Simulation summary

With scalar-relativistic r2SCAN, we obtain for an isolated neutral N–As atom pair (head-on approach along the lowest potential curve found, at the stated c.m. energy) (remark: not checked against measurements) a distance of closest approach (at 1 eV) of 1.278 Å, a distance of closest approach (at 3 eV) of 1.240 Å, a distance of closest approach (at 10 eV) of 1.149 Å, a distance of closest approach (at 30 eV) of 1.010 Å, a distance of closest approach (at 100 eV) of 0.799 Å and a distance of closest approach (at 300 eV) of 0.580 Å.
Calculations on an O atom (bonded to 1 In, 2 Ga and 1 Zn; 3.98 Å from the defect) at an O vacancy (charge 0; the missing O was bonded to 2 In and 2 Zn; nearest metals In at 1.8 Å, In at 2.2 Å, Zn at 2.5 Å and Zn at 2.6 Å) in amorphous InGaZnO4 of low density (5.24 g/cm³) with r²SCAN (remark: such values missed their lab check; a learned potential made the glass) yield a quadrupole coupling C_Q of ¹⁷O of -2.36 MHz and a field-gradient asymmetry η of 0.86.
With DLPNO-CCSD(T)/CBS//B3LYP-D4 plus ωB97M-V/SMD solvation with no outer waters and a literature proton hydration energy, we obtain for the dissociation of aqueous [Pd(C₃H₄N₂)(H₂O)₃]²⁺ into [Pd(C₃H₄N₂)(OH)(H₂O)₂]⁺ and H⁺ (ligand, in any protonation state: imidazole) (remark: the same calculation in ωB97M-V/SMD missed its lab check; the method's mean absolute error on like measurements is 4.4 log units) a pKa at 25 °C of -0.7.
Calculations on an isolated ZnO(101̄0) slab of 6 cation planes built from the P6_3mc wurtzite phase (clean slab with optimized in-plane lattice vectors, areas as cleaved) with r2SCAN+rVV10 (remark: not checked against measurements) yield a mean bond length in cation layer 1 (counted from the surface, mean of both faces) of 1.926 Å, a mean bond length in cation layer 2 (counted from the surface, mean of both faces) of 1.973 Å and a mean bond length in cation layer 3 (counted from the surface, mean of both faces) of 1.973 Å.
With rev-vdW-DF2, we obtain for the band of the O-H stretch of OH bonded to two Al (the higher in wavenumber of 2 such; 3 modes per cell) at the reacting site before the step O-H* + MoF6 → O-MoF5* + HF on OH-terminated α-Al₂O₃(0001) with 15.3 bridging OH nm⁻² (computational cell 1.4 nm² in area) (remark: such values missed their lab check in r2SCAN+rVV10) a harmonic wavenumber (intensity-weighted mean) of 3732 cm-1.
Calculations on dissociative electron ionisation of an isolated GeBrI molecule into GeI⁺, atomic bromine and 2 outgoing electrons with r2SCAN-D4//ωB97X-D3(BJ) (remark: not checked against measurements) yield a thermochemical threshold energy at 0 K of 10.73 eV.
With r2SCAN+rVV10, we obtain for (0001)-oriented GaN with OH (θ = 0.75) and H₂O (θ = 0.25) preadsorbed on separate top Ga atoms, plus HF adsorbed at an areal density of 5.7 × 10¹⁴ cm⁻² (periodic surface cell, 1.05 nm² in area) (remark: a rebuilt layer, which a real surface needn't reach; the polar slab has an unscreened field; the starting surface has a lower form) a shift of the vacuum level from the unmodified surface (against the potential deep in the slab) of 0.52 eV.
With ωB97M-V/SMD//B3LYP-D4 with 12 explicit outer waters, we obtain for [Ni(H₂O)₆]²⁺ + S₂O₃²⁻ = [Ni(S₂O₃)(H₂O)₅] + H₂O (aqueous) (ligand, in any protonation state: thiosulfate) (remark: this method missed its lab check; the method's mean absolute error on like measurements is 1.8 log units) a log10 of the binding constant at 25 °C of 4.7 and a standard Gibbs energy of reaction at 25 °C of -27.1 kJ/mol.